DFT results

With r²SCAN+rVV10//rev-vdW-DF2, we obtain for MoCl on the Si-precovered (7.3 atoms nm⁻²), Si-terminated tetragonal MoSi2(112) surface (1.24 nm² cell) (remark: the same calculation in rev-vdW-DF2 missed its lab check on clean surfaces; the surface itself rearranges; the layer rearranges into a higher form than its reference, and a lower one may exist; the search may have missed a lower arrangement of the layer) a formation energy w.r.t. Mo(s) + HCl(g) + H2(g) of -1.69 eV and an adsorption energy penalty vs. the clean surface (positive = weaker binding) of -0.09 eV.